- Zr₁₂PdC₈Sb₈ (R3̄m), (0001) surface plane: r2SCAN electron work function 4.49 eV